DFT results

crystal & symmetry & method & unscreened plasma energy of free electrons [eV] & least unscreened plasma energy over polarisations [eV] & lowest plasmon [eV] & sunlight absorbed by an opaque piece [%] & daylight through a 10 nm film [%] & width of hyperbolic range [eV] \\
\hline
Zr4InGa & P4/mcc & r2SCAN meta-GGA & 3.57 & 3.14 & 15.48 & 44 & 28 & 0.00 \\